First-principles data

Calculations on the neutral sodium vacancy in O3-type NaCoO2 (supercell of 28 atoms) with PBEsol yield a calculated widest gap near the Fermi level of 0.758 eV and a calculated gap between filled and empty levels of 0.000 eV.